DFT results

otherwise H-covered Ge(111), reaction F* + H* → HF(g) (recombinative desorption) at two neighbouring top atoms (Ge-F and Sn-H), 1.25 nm² cell / rev-vdW-DF2//r2SCAN+rVV10 (remark: not checked against measurements) / E$_{rxn}$ to fully separated products: 1.18 eV / energy change of reaction up to the adsorbed products: 0.90 eV / desorption energy of the gaseous product: 0.27 eV
zinc-blende AlP (F-43m), La on Al's site, neutral, 1e20 defects/cm³ / PBEsol (partly with r2SCAN force constants) + T-matrix and Boltzmann transport (remark: the same calculation in r2SCAN missed its lab check; from a small supercell, whose images affect the defect strongly) / lattice thermal conductivity (T = 300 K, boundary mean free path Λ$_{b}$ = 20 nm): 9.34 W/m·K / lattice thermal conductivity (T = 300 K, boundary mean free path Λ$_{b}$ = 100 nm): 17.5 W/m·K / lattice thermal conductivity (T = 300 K, boundary mean free path Λ$_{b}$ = 1000 nm): 25.0 W/m·K
amorphous indium gallium zinc oxide with an atomic ratio of In:Ga:Zn = 2:1:2, O atom (bonded to 1 In and 3 Zn; 2.63 Å from the defect) at an O vacancy holding one H (charge +1; as H on metal; the missing O was bonded to 1 Ga and 3 Zn; nearest metals Zn at 2.0 Å, Zn at 2.2 Å, Ga at 2.3 Å, Zn at 2.7 Å and Zn at 3.3 Å) / DFT (r2SCAN) (remark: not checked against measurements; a learned potential made the glass; without the cell's charged background, about 0.2 eV higher per unit of positive charge; with the core hole its sign may differ) / initial-state O 1s core-level shift (CLS) from the mean O binding energy in the defect-free film: 0.09 eV / initial-state O 1s core-level binding energy shift relative to the same atom in the defect-free structure: 0.27 eV
indium zinc oxide (amorphous, 1 In per 1 Zn), O atom (bonded to 2 In and 2 Zn; 2.61 Å from the defect) at an O vacancy holding two H (charge 0; as two H on metals; the missing O was bonded to 3 In and 1 Zn; nearest metals Zn at 1.9 Å, In at 2.1 Å, In at 2.2 Å, In at 2.8 Å and In at 3.0 Å) / HSE06 on r2SCAN geometries (remark: such values missed their lab check; a learned potential made the glass) / ¹⁷O quadrupolar coupling constant C_Q: 2.44 MHz
tetragonal SrTiO$_{3}$, titanium vacancy ($\mathrm{V_{Ti}}$), net spin 0 μB at charge 0 and 1 μB at charge -1, in a metastable form at charge 0 / DFT (r2SCAN) (remark: a lower electronic state was found; one charge is never the lowest (negative U); one charge would lose its carrier to a band; depends on the cell's size; may include a distortion of the host itself; such energies were too low in their lab check) / vertical transition energy for radiative electron capture, initial charge state 0: 2.12 eV / E$_{opt}$ (vertical), hole photoionization to the valence band from charge 0: 0.18 eV
gas-phase ion-pair formation e⁻ + Mg(OH)(dmap) → Mg(dmap)⁺ + OH⁻ + e⁻, dmap: 1-dimethylamino-2-propoxo / PBE0-D3(BJ)//ωB97X-D3(BJ) (remark: not checked against measurements) / thermochemical reaction threshold ΔE(0 K): 9.03 eV
hydrogenated amorphous silicon carbonitride (SiCN:H) with 21% H (modelled as Si46N32C26H28), reaction Si-H + HCl → Si-Cl + H2 of one molecule with one Si-H bond, at one 1.5 Å bond picked as typical, with the attacked Si bonded to H at 1.50, C at 1.82, C at 1.84 and C at 1.88 Å, and the leaving H to 1 Si / r2SCAN+rVV10 (remark: the glass is a bond-switching model; this glass's gap and easiest reactions may be those of defects) / calculated Γ-point band gap of the cell before the molecule is introduced: 1.77 eV / calculated Γ-point band gap of the supercell in the pre-reaction complex: 1.42 eV / calculated electronic gap of the cell at k = 0 in the transition state (TS): 1.37 eV / calculated cell bandgap at the Γ point after the reaction: 1.73 eV
zinc-blende GaAs (F-43m), Be on Ga's site next to a vacancy of As, in its lowest form at each charge / DFT (r2SCAN) / lowest principal elastic dipole moment at charge 0 (positive sign: defect expands the lattice): -16.2 eV / intermediate eigenvalue of the elastic dipole tensor in charge state 0 (positive for lattice expansion): -6.3 eV / elastic dipole tensor, max. principal value (q = 0, > 0 for expansion): -3.0 eV
monoclinic HfO$_{2}$, complex formed by scandium at the hafnium position and an oxygen vacancy ($\mathrm{Sc_{Hf}}$–$\mathrm{V_{O}}$), charge +2, spin 1/2, on the O site with 3 Hf at a mean 2.08 Å, about C1 symmetry, nucleus: Hf with 7 O at 2.04 to 2.31 Å, 2.31 Å from the atom with the most spin / DD-PBE0 on HSE06 geometries / atomic spin population (Voronoi partitioning): -0.009 electrons
reaction Ir(C2H4)2(acac)* + H* → Ir(C2H4)2* + Hacac* on Ir(100), Hacac: acetylacetone (enol), acac: acetylacetonate / optB88-vdW//rev-vdW-DF2 (remark: this method puts whole depositions too far uphill; a bond is so stretched that an adsorbate may be little more than its pieces) / ΔE$_{rxn}$ (species adsorbed separately): -0.98 eV
aqueous oxidation of the Ge-H bond of GeH(SiH$_{3}$)$_{2}$-H (a SiGe cluster model) by H$_{2}$O$_{2}$ with NH$_{3}$, 3 further explicit waters, etchant at 1 mol/L, its parts already together, one-step oxidation / LC-ωPBE-D3(BJ)/SMD//B3LYP-D4 (remark: this method missed its lab check; the change with temperature is unreliable; B3LYP-D4 and ωB97M-V disagree, so the saddle may be misplaced; ωB97M-V's barriers for Ge and SiGe are far above those from measured etch rates) / log10 of the per-bond transition state theory rate in s⁻¹ at 80 °C with 1 M preformed etchant complex: -14.2
α-quartz SiO2 (P3221), C on Si's site next to a vacancy of O, net spin 1 μB at charge -1 and 0 μB at charge -2 / DD-r2SCAN (remark: it has rearranged away from the named sites; such values missed their lab check) / vertical excitation energy from the defect level to the CBM, initial charge state -2: 2.52 eV / vertical emission energy for radiative hole capture at charge state -2: 8.06 eV
amorphous Ga$_{2}$O$_{3}$, O atom (bonded to 3 Ga; 2.39 Å from the defect) at an O vacancy (charge 0; the missing O was bonded to 4 Ga; nearest metals Ga at 1.2 Å, Ga at 1.7 Å, Ga at 2.2 Å, Ga at 2.5 Å and Ga at 3.5 Å) / HSE06 on r2SCAN geometries (remark: such values missed their lab check; a learned potential made the glass) / ¹⁷O quadrupolar coupling constant C_Q: 4.38 MHz
InAl7N8 (Cm), Pt on Al's site, an ordered alloy, on the 2a site with 4 N neighbours at a mean 1.91 Å / DD-RSH-CAM / lowest charge state that is stable: -3 e
a Si dangling bond (backed by three O) near the interface of SiO2 on Si(001) (model 4), 3.8 Å into the amorphous SiO2 from interface 1, total charge +1, reaction: Si-H + H on an anion → bare Si + H2 / HISS + transition-state theory with a kT/h prefactor (remark: one path at one site in one model; the bonds that change differ from those named; the same calculation in HSE06 missed its lab check) / log10 of the ZPE-corrected reverse rate constant in s⁻¹ at 125 °C: 1.0 / log10 of the ZPE-corrected reverse rate constant in s⁻¹ at 400 °C: 6.1
indium zinc oxide (amorphous, 1 In per 2 Zn), Zn atom (neighbours O at 1.93, 1.97, 1.98 and 2.13 Å; nearest metal Zn at 2.78 Å; 2.7 Å from the defect) at interstitial H (charge +1; as a hydroxyl; nearest metals Zn at 2.5 Å, Zn at 2.5 Å, Zn at 2.7 Å, Zn at 2.7 Å and In at 2.8 Å) / HSE06 ΔSCF on r2SCAN geometries (remark: not checked against measurements; a learned potential made the glass; without the cell's charged background, about 0.2 eV higher per unit of positive charge) / Zn 2p core-level binding energy shift relative to the Zn average in the defect-free film: 0.40 eV
amorphous InGaZnO4 of low density (5.24 g/cm³), O atom (bonded to 2 In, 1 Ga and 1 Zn; 2.65 Å from the defect) at an O vacancy with one H 2.5 Å away (charge -1; as H on metal; the missing O was bonded to 2 In and 2 Zn; the metals nearest to the vacant site are In at 1.7 Å, Zn at 1.8 Å, In at 2.1 Å, Zn at 2.3 Å and Ga at 3.4 Å) / HSE06 on r2SCAN geometries (remark: such values missed their lab check; a learned potential made the glass; it may ionize in a larger cell; metals trap two of the electrons, and in HSE06 such forms are almost never as stable as charge +1; the sign means little, as η is near 1) / ¹⁷O quadrupolar coupling constant C_Q: -2.14 MHz
a 5-atom Pd cluster on θ-TaN(0001), with a full layer of NH in the places of the next N, lowest form found, unreacted with the surface / DFT (PBEsol) (remark: the same calculation in r2SCAN+rVV10 missed its lab check; rests on an intact structure that is metastable against reacting with the surface; an idealized termination) / fragmentation energy into adsorbed clusters of 3 and 2 atoms: 2.78 eV
amorphous indium gallium zinc oxide with an atomic ratio of In:Ga:Zn = 4:1:1, O atom (bonded to 2 In, 1 Ga and 1 Zn; 2.52 Å from the defect) at an O vacancy with one H 3.6 Å away (charge -1; as H on metal; the missing O was bonded to 2 In, 1 Ga and 1 Zn; the metals nearest to the vacant site are Zn at 1.8 Å, In at 1.8 Å, Zn at 2.5 Å, In at 2.7 Å and In at 3.5 Å) / DFT (r2SCAN) (remark: not checked against measurements; a learned potential made the glass; it may ionize in a larger cell; metals trap two of the electrons, and in HSE06 such forms are almost never as stable as charge +1; without the cell's charged background, about 0.2 eV higher per unit of positive charge; with the core hole its sign may differ) / initial-state O 1s core-level shift (CLS) from the mean O binding energy in the defect-free film: 0.62 eV / initial-state O 1s core-level binding energy shift relative to the same atom in the defect-free structure: 0.10 eV
GaN (F$\bar{4}$3m, cubic), in shear on (111) along [1-10], other stresses relaxed / DFT (r2SCAN) / initial shear modulus: 82 GPa
BiSbTe$_{3}$ (P2/m, monoclinic), rhenium at the antimony position ($\mathrm{Re_{Sb}}$), an ordered alloy, in the growth that favours it most, with chemical potentials relative to the elements of -0.07 eV for Re and 0 eV for Sb / r2SCAN+rVV10 with HSE06 band edges (remark: an unsure finite-size correction; not checked against measurements) / E$_{form}$ at the VBM (q = +1): 1.60 eV / E$_{form}$ at the VBM (q = 0): 2.06 eV / E$_{form}$ at the VBM (q = -1): 2.69 eV / E$_{form}$ at the VBM (q = -2): 3.42 eV / defect formation energy at mid-gap: 1.90 eV
(111)B-oriented GaAs with a clean 2×2 surface, neutral B atom on Ga's site, 1.66 nm² cell / RPBE//r2SCAN+rVV10 (remark: r2SCAN+rVV10 missed its lab check) / total-energy difference E$_{2nd}$ layer − E$_{6th}$ layer: -0.49 eV / fourth-layer segregation energy, referenced to the sixth layer, negative if favourable: 0.09 eV
Pb2ZrTiO6 (R3m), Cl on O's site, on the 9b site with 1 Ti + 1 Zr neighbours at a mean 2.05 Å, with the pure elements as reservoirs / hybrid DFT (HSE06) (remark: not checked against measurements) / E$_{form}$ at the VBM (q = +1): 0.05 eV
CH2CH2OH adsorbed on Ru(0001) precovered with 1.3 cod per nm², 1.59 nm² cell, cod: 1,5-cyclooctadiene / optB88-vdW//rev-vdW-DF2 (remark: the same calculation in rev-vdW-DF2 missed its lab check on clean surfaces) / formation energy w.r.t. CH$_{4}$(g) + H$_{2}$O(g) + H$_{2}$(g): 1.42 eV